Simulation summary

compound & space group & system & method & remark & result \\
\hline
LaZnAsN & R3m & (11-20) surface, 5.9 Å film & PBEsol & - & density of states within about 0.2 eV of the Fermi level 0.864 states/eV per atom \\
Au$_{6}$Ag$_{5}$In & - & (001) surface slab, film thickness ca. 12 Å, Miller indices {110} referred to the underlying tetragonal lattice & SG4 & doubtful & density of states within about 0.2 eV of the Fermi level 0.332 states/eV per atom \\
(100) Ti$_{2}$Pt$_{2}$Pd surface & P4/mbm & 7.3 Å thick film & HISS+SOC & - & density of states within about 0.2 eV of the Fermi level 0.487 states/eV per atom \\
(100) NiCu$_{2}$Al surface & I4/mmm & 5.3 Å thick film & r2SCAN & - & density of states within about 0.2 eV of the Fermi level 0.422 states/eV per atom \\
(001) HfZr$_{5}$In$_{6}$ surface & Immm & 13.2 Å thick film & HSE06 & - & density of states within about 0.2 eV of the Fermi level 0.582 states/eV per atom \\
La2FeCoCGe2 & Cm & (010) surface, 10.1 Å film & HSE06 & - & density of states within about 0.2 eV of the Fermi level 0.401 states/eV per atom \\
(001) Ti$_{2}$Ge surface & I4/mmm & 21.4 Å thick film & r2SCAN+SOC & - & density of states within about 0.2 eV of the Fermi level 1.035 states/eV per atom \\
(010) Au$_{3}$Sb$_{2}$ surface & Pbam & 4.2 Å thick film & HSE06 & doubtful & density of states within about 0.2 eV of the Fermi level 0.277 states/eV per atom \\
(10-10) Mg$_{6}$RhAg$_{2}$ surface & P-3m1 & 8.0 Å thick film & vdW-DF & doubtful & density of states within about 0.2 eV of the Fermi level 0.471 states/eV per atom \\
(001) ε-Cu$_{3}$Sn surface & Pmmn & 9.6 Å thick film & r2SCAN+SOC & - & density of states within about 0.2 eV of the Fermi level 0.360 states/eV per atom \\
(110) TiRh$_{5}$Ga$_{4}$ surface & P4/mmm & 8.3 Å thick film & r2SCAN+SOC & - & density of states within about 0.2 eV of the Fermi level 0.453 states/eV per atom \\
(11-20) Mg$_{3}$Ga surface & P-6m2 & 9.5 Å thick film & PBEsol & doubtful & density of states within about 0.2 eV of the Fermi level 0.485 states/eV per atom \\
(110) Ti$_{3}$Ni$_{2}$ surface & P4/mmm & 4.2 Å thick film & r2SCAN & - & density of states within about 0.2 eV of the Fermi level 0.962 states/eV per atom \\
Pd2AuBi4 & R-3m & (10-11) surface, 3.9 Å film & PBEsol & - & density of states within about 0.2 eV of the Fermi level 0.166 states/eV per atom \\
SrLaTeSe & R3m & - & r2SCAN+rVV10 & - & density of states within about 0.2 eV of the Fermi level 0.462 states/eV per atom; mean Fermi velocity 5.042 10⁵ m/s \\
WRhNi6 & I4/mmm & - & HISS & - & density of states within about 0.2 eV of the Fermi level 0.337 states/eV per atom; spin polarisation near the Fermi level -3.86 %; largest spin moment on one atom 1.002 μB \\
Ti5CrN6 & C2/m & (010) surface, 8.9 Å film & HSE06 & not the ground state & density of states within about 0.2 eV of the Fermi level 0.177 states/eV per atom; spin polarisation near the Fermi level -23.30 %; largest spin moment on one atom 2.372 μB \\
YNi2CuGa4 & R-3m & (10-10) surface, 4.7 Å film & N12 & - & density of states within about 0.2 eV of the Fermi level 0.456 states/eV per atom \\
(100) HfNbAg surface & P4/nmm & 8.5 Å thick film & r2SCAN+D3(BJ)-ATM+SOC & - & density of states within about 0.2 eV of the Fermi level 0.794 states/eV per atom \\
(11-20) Zr$_{2}$TaC$_{2}$N surface & P3m1 & 6.5 Å thick film & r2SCAN & - & density of states within about 0.2 eV of the Fermi level 0.405 states/eV per atom \\
Ca6AuAg & I4/mmm & (100) surface, 7.8 Å film & PBEsol & doubtful & density of states within about 0.2 eV of the Fermi level 1.027 states/eV per atom \\
PtSeTe & P-3m1 & 2D form, N = 3 layers & vdW-DF-C09 & - & density of states within about 0.2 eV of the Fermi level 0.322 states/eV per atom \\
(10-11) RhPt surface & R-3m & 9.4 Å thick film & HSE06 & - & density of states within about 0.2 eV of the Fermi level 1.006 states/eV per atom \\
(101) SrCa$_{2}$Au$_{3}$ surface & P4/mmm & 10.3 Å thick film & r2SCAN & - & density of states within about 0.2 eV of the Fermi level 0.634 states/eV per atom \\
(11-20) Co$_{3}$AgCu$_{2}$ surface & P3m1 & 3.8 Å thick film & r2SCAN & - & density of states within about 0.2 eV of the Fermi level 0.541 states/eV per atom; largest spin moment on one atom 2.096 μB \\
(110) AuAg$_{5}$ surface & P4/mmm & 8.2 Å thick film & TM & doubtful & density of states within about 0.2 eV of the Fermi level 0.322 states/eV per atom \\
(010) AuSn$_{3}$Sb surface & P2$_{1}$/c & 8.9 Å thick film & HSEsol & - & density of states within about 0.2 eV of the Fermi level 0.339 states/eV per atom \\
Ti4SiC2Sb & P-6m2 & (11-20) surface, 4.7 Å film & vdW-DF & - & density of states within about 0.2 eV of the Fermi level 0.635 states/eV per atom \\
HfFeNiSi2 & I-4m2 & (100) surface, 3.7 Å film & PBEsol & doubtful & density of states within about 0.2 eV of the Fermi level 0.597 states/eV per atom \\
(100) YbRu$_{2}$Ge$_{2}$ surface & I4/mmm & 8.4 Å thick film & LDA & doubtful & density of states within about 0.2 eV of the Fermi level 0.621 states/eV per atom \\
(001) BaSrGe$_{3}$ surface & Cmcm & 8.4 Å thick film & HSE06 & - & density of states within about 0.2 eV of the Fermi level 0.324 states/eV per atom \\
BaAuO2 & P63/mmc & (11-20) surface, 6.3 Å film & PBEsol & doubtful: a missing or small moment may come from starting with too little spin, or none & density of states within about 0.2 eV of the Fermi level 1.644 states/eV per atom \\